r²SCAN+rVV10 gives Sc5SiTe5 (C2/m) a volume of 26.1 Å³ per atom.